Formula; Space group; Theory; Result
Hf₃SiO₈; No. 215; r2SCAN; "single-axis rms displacement u_rms (Hf, 298 K) 0.056 Å; single-axis rms displacement u_rms (Si, 298 K) 0.056 Å; single-axis rms displacement u_rms (O, 298 K) 0.069 Å"
ZrSeS₂; No. 11; r2SCAN+rVV10; "single-axis rms displacement u_rms (Zr, 298 K) 0.081 Å; single-axis rms displacement u_rms (Se, 298 K) 0.083 Å; single-axis rms displacement u_rms (S, 298 K) 0.105 Å"
Cs₃(HSeO₄)(SeO₄); No. 11; r2SCAN; "single-axis rms displacement u_rms (Cs, 298 K) 0.156 Å; single-axis rms displacement u_rms (H, 298 K) 0.194 Å; single-axis rms displacement u_rms (Se, 298 K) 0.129 Å; single-axis rms displacement u_rms (O, 298 K) 0.170 Å"
chalcopyrite AgAlSe₂; -; r2SCAN; "single-axis rms displacement u_rms (Ag, 298 K) 0.179 Å; single-axis rms displacement u_rms (Al, 298 K) 0.110 Å; single-axis rms displacement u_rms (Se, 298 K) 0.121 Å"
BaMo(BO₃)₂; No. 2; r2SCAN+U; "single-axis rms displacement u_rms (Ba, 298 K) 0.102 Å; single-axis rms displacement u_rms (Mo, 298 K) 0.074 Å; single-axis rms displacement u_rms (B, 298 K) 0.086 Å; single-axis rms displacement u_rms (O, 298 K) 0.113 Å"
ErPt2Si2; P4/nmm; r2SCAN; "single-axis rms displacement u_rms (Er, 298 K) 0.081 Å; single-axis rms displacement u_rms (Pt, 298 K) 0.079 Å; single-axis rms displacement u_rms (Si, 298 K) 0.079 Å"
Zn3(BO3)(PO4); Cm; r2SCAN; "single-axis rms displacement u_rms (Zn, 298 K) 0.092 Å; single-axis rms displacement u_rms (B, 298 K) 0.081 Å; single-axis rms displacement u_rms (P, 298 K) 0.074 Å; single-axis rms displacement u_rms (O, 298 K) 0.096 Å"
Sc(IO₃)₃; No. 148; r2SCAN+rVV10; "single-axis rms displacement u_rms (Sc, 298 K) 0.095 Å; single-axis rms displacement u_rms (I, 298 K) 0.101 Å; single-axis rms displacement u_rms (O, 298 K) 0.123 Å"
MgRh₂SnO₆; No. 146; r2SCAN; "single-axis rms displacement u_rms (Mg, 298 K) 0.069 Å; single-axis rms displacement u_rms (Rh, 298 K) 0.051 Å; single-axis rms displacement u_rms (Sn, 298 K) 0.056 Å; single-axis rms displacement u_rms (O, 298 K) 0.066 Å"
SrMg₂S₃; No. 164; r2SCAN; "single-axis rms displacement u_rms (Sr, 298 K) 0.087 Å; single-axis rms displacement u_rms (Mg, 298 K) 0.104 Å; single-axis rms displacement u_rms (S, 298 K) 0.087 Å"
Cs₂CaThTe₄; No. 10; r2SCAN+rVV10; "single-axis rms displacement u_rms (Cs, 298 K) 0.152 Å; single-axis rms displacement u_rms (Ca, 298 K) 0.122 Å; single-axis rms displacement u_rms (Th, 298 K) 0.102 Å; single-axis rms displacement u_rms (Te, 298 K) 0.116 Å"
BeZnGe₂As₄; No. 121; r2SCAN; "single-axis rms displacement u_rms (Be, 298 K) 0.095 Å; single-axis rms displacement u_rms (Zn, 298 K) 0.097 Å; single-axis rms displacement u_rms (Ge, 298 K) 0.083 Å; single-axis rms displacement u_rms (As, 298 K) 0.082 Å"
GdMnGe2O7; Cmme; r2SCAN+U; "single-axis rms displacement u_rms (Gd, 298 K) 0.064 Å; single-axis rms displacement u_rms (Mn, 298 K) 0.074 Å; single-axis rms displacement u_rms (Ge, 298 K) 0.065 Å; single-axis rms displacement u_rms (O, 298 K) 0.079 Å"
Sc3RhO6; R-3; r2SCAN; "single-axis rms displacement u_rms (Sc, 298 K) 0.064 Å; single-axis rms displacement u_rms (Rh, 298 K) 0.053 Å; single-axis rms displacement u_rms (O, 298 K) 0.072 Å"
La₃Ni; No. 62; r2SCAN; "single-axis rms displacement u_rms (La, 298 K) 0.145 Å; single-axis rms displacement u_rms (Ni, 298 K) 0.165 Å"
La₆RhO₁₂; No. 148; r2SCAN; "single-axis rms displacement u_rms (La, 298 K) 0.074 Å; single-axis rms displacement u_rms (Rh, 298 K) 0.062 Å; single-axis rms displacement u_rms (O, 298 K) 0.090 Å"
Sr2MnO4; I4/mmm; r2SCAN+U; "single-axis rms displacement u_rms (Sr, 298 K) 0.070 Å; single-axis rms displacement u_rms (Mn, 298 K) 0.053 Å; single-axis rms displacement u_rms (O, 298 K) 0.078 Å"
HfZrO₄; No. 109; r2SCAN; "single-axis rms displacement u_rms (Hf, 298 K) 0.068 Å; single-axis rms displacement u_rms (Zr, 298 K) 0.067 Å; single-axis rms displacement u_rms (O, 298 K) 0.085 Å"
CdSO₄; No. 63; r2SCAN; "single-axis rms displacement u_rms (Cd, 298 K) 0.108 Å; single-axis rms displacement u_rms (S, 298 K) 0.089 Å; single-axis rms displacement u_rms (O, 298 K) 0.122 Å"
quartz-type GaPO₄; -; r2SCAN; "single-axis rms displacement u_rms (Ga, 298 K) 0.088 Å; single-axis rms displacement u_rms (P, 298 K) 0.085 Å; single-axis rms displacement u_rms (O, 298 K) 0.114 Å"
LiCu(SO₄)F; No. 15; r2SCAN; "single-axis rms displacement u_rms (Li, 298 K) 0.158 Å; single-axis rms displacement u_rms (Cu, 298 K) 0.099 Å; single-axis rms displacement u_rms (S, 298 K) 0.085 Å; single-axis rms displacement u_rms (O, 298 K) 0.116 Å; single-axis rms displacement u_rms (F, 298 K) 0.111 Å"
Cu₂SnSeS₂; No. 36; r2SCAN; "single-axis rms displacement u_rms (Cu, 298 K) 0.132 Å; single-axis rms displacement u_rms (Sn, 298 K) 0.102 Å; single-axis rms displacement u_rms (Se, 298 K) 0.102 Å; single-axis rms displacement u_rms (S, 298 K) 0.104 Å"
NiPt₂O₆; No. 162; r2SCAN+U; "single-axis rms displacement u_rms (Ni, 298 K) 0.069 Å; single-axis rms displacement u_rms (Pt, 298 K) 0.054 Å; single-axis rms displacement u_rms (O, 298 K) 0.074 Å"
ErAgW₂O₈; No. 12; r2SCAN; "single-axis rms displacement u_rms (Ag, 298 K) 0.155 Å; single-axis rms displacement u_rms (Er, 298 K) 0.070 Å; single-axis rms displacement u_rms (W, 298 K) 0.065 Å; single-axis rms displacement u_rms (O, 298 K) 0.087 Å"